{"compound": "TaNbWSe₅S", "space_group": "Cm, No. 8", "method": "SevenNet-l3i5 (machine-learned potential)", "remark": "doubtful: it includes the strain energy of another functional's geometry", "energy of mixing from TaNbWS6 and TaNbWSe6 in the Cm structure [meV/atom]": -1.483}
{"compound": "TaNbWSe2S4", "space_group": "Cm", "method": "r²SCAN+D3(BJ)-ATM", "remark": "doubtful: it includes the strain energy of another functional's geometry", "energy of mixing from TaNbWS6 and TaNbWSe6 in the Cm structure [meV/atom]": 5.481}